Simulation summary

According to DFT-PBEsol, MgLaNO (#29) has a vt (polycrystal) of 2.714 km/s and a θD from elastic constants of 363.5 K.

According to DFT (LDA), TiTa₂Fe₃ (#123) has a ΔHf of -0.31 eV atom⁻¹.

According to DFT-r2SCAN, Pb₂Hf₇O₁₆ (#148) has a conduction-band effective mass of 0.78 m_0.

According to DFT-r2SCAN, Pb2MnNSb (P4/mmm) (remark: not the ground state) has an atomic volume of 23.1 Å^3/atom.

At the PET-OMAD-S (machine-learned potential) level, B₇N₃P₃As (#44) shows a ΔHf of -0.30 eV atom⁻¹.

At the DFT (LDA) level, oxygen (O) (#136) (external pressure of 3 GPa) shows a maximum spin magnetic moment on a single atom of 0.625 Bohr magnetons.

At the rVV10 level, carbon ditelluride (CTe₂) (#92) (external pressure of 2 GPa) shows a calculated energy gap of 0.00 eV.

At the DFT-HSE06 level, Sr₃NbFe₂S₉ (#164) shows an electronic density of states near the Fermi level (within about 0.4 eV) of 0.265 states/eV per atom, a spin polarisation in the vicinity of the Fermi level of -1.58 % and a maximum spin magnetic moment on a single atom of 3.891 Bohr magnetons.

At the DFT-r2SCAN level, La₄SnPbO₁₀ (#10) (uniaxial strain ε = +4.5% along [010]) shows a conduction-band effective mass of 0.44 m_0.

At the DFT-PBEsol level, K₂SrZn₂S₄ (#12) (remark: without LO-TO splitting) shows a highest Γ-point phonon frequency of 323 cm-1.

According to DFT-PBEsol, Mg₂Ge₃ (#58) has an electronic density of states near the Fermi level (within about 0.2 eV) of 0.342 states/eV per atom.

According to r2SCAN+D3(BJ), C₁₈H₁₄O₂Se₂ (#2) ((010) in-plane biaxial strain of -1.5%) has a strain energy Es of 0.297 meV/atom and an average of the two in-plane principal stresses (tension taken as positive) of -0.321 GPa.